Calculated properties

PdBaGe2 in R-3m, no. 166; PET-OMat-S (machine-learned potential); E_form -0.63 eV per atom
ZrMo2Se8 in C2/m; r²SCAN (remark: doubtful: it includes the strain energy of another functional's geometry); E_form -0.45 eV per atom
strontium molybdate(VI) (SrMoO4) in C2/c, no. 15; r2SCAN+D3(BJ)-ATM; E_form -2.72 eV per atom [expt.: SrMoO4 (I41/a): formation enthalpy = -1561.1 kJ/mol (298 K)]
WCaO3 in R-3c, no. 167; MS-PBEl (remark: doubtful: it includes the strain energy of another functional's geometry); E_form -2.15 eV per atom
Cu2WNbTa2 in Cmmm, no. 65; MACE-MPA-0 (machine-learned potential); E_form 0.11 eV per atom
SrCa2LaRu in P4/mmm; GGA-PBEsol; E_form -0.01 eV per atom
CuAu-ordered CGSe; PET-OMAD-S+D3(BJ) (machine-learned potential); E_form -0.38 eV per atom [expt.: CuGaSe2 (I-42d): formation enthalpy = -316.6 kJ/mol]
Al2MoNb3C2 in P3m1, no. 156; TM (remark: doubtful: it includes the strain energy of another functional's geometry); E_form -0.51 eV per atom
Ga3InPAs3 in P3m1, no. 156; r2SCAN+SOC; E_form -0.40 eV per atom
NbWTi2C4 in P4mm, no. 99; r2SCAN+SOC; E_form -0.68 eV per atom
Fe4W in I4/mmm, no. 139; TM; E_form 0.04 eV per atom
NbTa2 in Fd-3m; SCAN; E_form 0.12 eV per atom
Sc2Mg3 in R-3m, no. 166; r²SCAN; E_form 0.02 eV per atom
Zn2Mg2Ba in C2/m, no. 12; GGA-PBEsol; E_form -0.12 eV per atom
Cd2Sr2BaO5 in C2/m, no. 12; GGA-PBEsol; E_form -2.04 eV per atom
ordered TaSe0.75S1.25 in P3m1, no. 156; rVV10; E_form -0.98 eV per atom
Cu2LaSi in R-3m, no. 166; r²SCAN; E_form -0.43 eV per atom
Pt4CuIr in I422, no. 97; rSCAN (remark: doubtful: it includes the strain energy of another functional's geometry); E_form 0.25 eV per atom
PdYAs in P-6m2, no. 187; PET-OMat-S (machine-learned potential); E_form -1.15 eV per atom
TiAg2BeSe4 in I-4, no. 82; SCAN+rVV10; E_form -0.65 eV per atom
PtSrGe2Si in I4mm, no. 107; SevenNet-0 (machine-learned potential); E_form -0.66 eV per atom
ZrRu2Ge in P4/mmm; GAM; E_form -0.67 eV per atom
WNiS4 in P2/c, no. 13; BEEF-vdW; E_form -0.32 eV per atom
V3S5Se in P3m1, no. 156; r2SCAN+rVV10 (remark: doubtful: it includes the strain energy of another functional's geometry); E_form -1.07 eV per atom